First-principles data

Pt4Ag (C2/m), (1 1 0)-oriented surface, film thickness 7.8 Å
functional: vdW-DF-cx
remark: doubtful: it includes the strain energy of another functional's geometry
γ_surf: 2.36 J/m²

BaAgSi (Immm), (1 0 0)-oriented surface, film thickness 6.7 Å
functional: r2SCAN+SOC
remark: doubtful: it includes the strain energy of another functional's geometry
γ_surf: 0.75 J/m²

PdNiGeSi (Pmc21), (010) surface, 17.8 Å film
functional: GGA-PBEsol
γ_surf: 1.87 J/m²

barium chromate(VI) (Pnma), (1 0 0)-oriented surface, film thickness 9.0 Å
functional: r2SCAN+rVV10+SOC
remark: doubtful: it includes the strain energy of another functional's geometry
γ_surf: 0.66 J/m²

fluorite-type uranium dinitride, (1 1 1)-oriented surface, film thickness 9.0 Å
functional: LDA+SOC
γ_surf: 1.40 J/m²

TiNi2Cu (P4/mmm), (110) surface, 6.4 Å film
functional: vdW-DF3-opt1
remark: doubtful: it includes the strain energy of another functional's geometry
γ_surf: 2.00 J/m²

La2Sc4Ge3O2 (I4/mmm), (101) surface, 8.4 Å film
functional: HSE12s
remark: doubtful: it includes the strain energy of another functional's geometry
γ_surf: 1.22 J/m²

BaAu2GaGe (P4/nmm), (1 0 0)-oriented surface, film thickness 9.2 Å
functional: HSE12s+SOC
remark: doubtful: it includes the strain energy of another functional's geometry
γ_surf: 0.77 J/m²

La2RhSn4 (Amm2), (1 1 0)-oriented surface, film thickness 8.1 Å
functional: r2SCAN+SOC
remark: doubtful: it includes the strain energy of another functional's geometry
γ_surf: 0.97 J/m²

HgZnSSe (R3m), (11-20)-oriented surface, film thickness 8.1 Å
functional: r²SCAN
γ_surf: 0.19 J/m²

FePt5 (P4/mmm), (110) surface, 5.8 Å film
functional: r²SCAN
γ_surf: 2.12 J/m²

SrMgAg (P4/nmm), (1 0 0)-oriented surface, film thickness 9.1 Å
functional: r2SCAN+SOC
remark: doubtful: it includes the strain energy of another functional's geometry
γ_surf: 0.63 J/m²

Sc5Sb4Se (Immm), (100) surface, 8.1 Å film
functional: r²SCAN
γ_surf: 1.06 J/m²

GaAl4N5 (Immm), (001) surface, 21.7 Å film
functional: LAK
remark: doubtful: it includes the strain energy of another functional's geometry
γ_surf: 3.30 J/m²

TaAu4 (I4/mmm), (1 1 0)-oriented surface, film thickness 8.2 Å
functional: GGA-PBEsol
γ_surf: 1.63 J/m²

TiNb2C2 (C2/c), (1 1 0)-oriented surface, film thickness 13.3 Å
functional: HSE
remark: doubtful: it includes the strain energy of another functional's geometry
γ_surf: 3.33 J/m²

Ta2VMo3 (P4/mmm), (1 0 1)-oriented surface, film thickness 9.0 Å
functional: BEEF-vdW
remark: doubtful: it includes the strain energy of another functional's geometry
γ_surf: 3.14 J/m²

AlB2N2P (I-4m2), (1 0 0)-oriented surface, film thickness 8.9 Å
functional: PET-OMat-S (machine-learned potential)
γ_surf: 1.29 J/m²

YScAsTe (R3m), (11-20)-oriented surface, film thickness 4.0 Å
functional: optPBE-vdW
remark: doubtful: it includes the strain energy of another functional's geometry
γ_surf: 0.98 J/m²

Cs2MoOF5 (I4mm), (100) surface, 12.9 Å film
functional: r2SCAN+D3(BJ)
remark: doubtful: it includes the strain energy of another functional's geometry
γ_surf: 0.19 J/m²

Nb2WCrC2 (P4mm), (1 1 0)-oriented surface, film thickness 11.1 Å
functional: HSE
remark: doubtful: it includes the strain energy of another functional's geometry
γ_surf: 2.38 J/m²

copper monoxide (I4/m), (1 0 0)-oriented surface, film thickness 3.4 Å
functional: r²SCAN
γ_surf: 0.53 J/m²

Hf5C4N (C2/m), (1 0 0)-oriented surface, film thickness 14.1 Å
functional: HSE
remark: doubtful: it includes the strain energy of another functional's geometry
γ_surf: 4.39 J/m²

strontium titanium trioxide (R-3), (11-20)-oriented surface, film thickness 10.7 Å
functional: rev-vdW-DF2
remark: doubtful: it includes the strain energy of another functional's geometry
γ_surf: 0.71 J/m²